Calculated properties

Crystal  Symmetry  System  Theory  Remark  E$_{vac}$ − E$_{CBM}$ [eV]  experiment
Al2PAs  P3m1  (11-20) surface, 9.9 Å film  PBE+D2  -  3.89  -
MgTaNbO$_6$ (magnesium tantalum niobium oxide)  P$\bar{4}$2$_1$m, no. 113  (1 0 0) surface plane, 4.7 Å film  HSE06@PBE  -  4.19  -
Al$_3$BN$_4$  -  ultrathin sheet  RPBE  -  1.81  -
wurtzite magnesium monosulfide(10$\bar{1}$0) slab  -  3.5 Å film  WC  -  2.60  -
HfPtS$_4$ (hafnium platinum sulfide)  P2/m, no. 10  ultrathin sheet, 2 layers  PBEsol  -  5.20  -
1T-stannic sulfide  -  ultrathin sheet, 4 layers  RPBE+D3(BJ)  -  5.41  SnS2 (P-3m1): electron affinity = 4.16 eV (single crystal, 300 K, slight surface contamination, possible band bending, XPS and IPES)
SnGeSeTe  Pm  sheet, 3 layers  LDA  doubtful  3.71  -
α-cristobalite silicon(IV) oxide(0 0 1) slab  -  8.8 Å film  PBE+D3(BJ)  -  4.35  SiO2 (phase not stated): electron affinity = 0.9 eV